First-principles data

harmonic transition-state theory on RPBE//rev-vdW-DF2 predicts that the ALD surface step Si<sub>2</sub>H<sub>6</sub>* + Cl* → SiH<sub>3</sub>SiH<sub>2</sub>* + HCl* on Ir(111) with 7.8 nm⁻² of preadsorbed Cl (cell cross-section 1.03 nm^2) (remark: a bond is so stretched that an adsorbate may be little more than its pieces; the layer rearranges into a higher form than its reference, and a lower one may exist; the search may have missed a lower arrangement of the layer; no saddle was found on the path; may be too fast, as any rise to the separated fragments isn't counted) has a log10 of the site-normalized backward rate constant in s⁻¹ at unit coverages, 300 °C of 0.6.

r2SCAN molecular dynamics predicts that the recoil ejection of Si from the surface of SiO<sub>2</sub>(101) (α-cristobalite) with a surface Cl density of 4.9 nm⁻² (28.59 eV Si recoil perpendicular to and away from the surface, site 3.37 Å below the outermost atom, 4 Si–O surface bonds, cell area 1.63 nm², 0 K, one run) has a potential energy gain after 40.45 fs of 19.49 eV, a potential energy gain after 49.3 fs of 20.50 eV, a potential energy gain after 61.23 fs of 20.97 eV, a potential energy gain after 76.14 fs of 21.16 eV, a potential energy gain after 101 fs of 20.44 eV and a potential energy gain after 132.15 fs of 21.21 eV.